First-principles data

formula & symmetry & case & functional & result & expt. \\
\hline
MnFeCo₂Ni₄ & Pmm2, orthorhombic & - & MEAM (force field) & lowest optical phonon at the zone centre (negative if imaginary) 139.7 cm⁻¹ & - \\
ScGa5N6 & P3m1 & - & r²SCAN & volume 12.1 Å³/atom & - \\
Sr₃PbF₈ & Pm3̄m, cubic & - & GGA-PBE & theoretical band gap 5.24 eV & - \\
Hf3VS8 & P2/m & - & PBE+D3(BJ) & lattice constant a 6.109 Å; lattice constant b 3.521 Å; lattice constant c 11.37 Å; density 5.725 g/cm³; mean distance to the nearest neighbour 2.481 Å; β of the conventional cell 90.08 ° & - \\
NaScSn₂O₆ & C2/m, monoclinic & - & GGA-PBE & mean electron mass 0.38 m_e & - \\
hcp cadmium & - & - & GGA-PBEsol & density 8.863 g/cm³; mean distance to the nearest neighbour 2.947 Å; lattice constant a 2.947 Å; lattice constant c 5.602 Å; mean distance from the Cd site to its 12 nearest neighbours 3.112 Å & density 8650 kg/m³ (hcp, 293 K), a = 2.979, c = 5.619 Å (hcp) \\
anti-NiAs-type niobium nitride & - & - & r²SCAN & density of states within about 0.2 eV of the Fermi level 0.176 states/eV per atom; mean Fermi velocity 4.536 10⁵ m/s; energy relative to the rocksalt structure -206.9 meV/atom & - \\
Na2CaOF2 & P4/mmm & -1% biaxial strain in the (001) plane & GGA-PBEsol & volume 16.1 Å³/atom & - \\